DFT-PBEsol predicts that Cu₄Si₂Te₃Se₃ (P1) has an energy of mixing from Cu2SiSe3 and Cu2SiTe3 in the Cc structure of 14.15 meV/atom.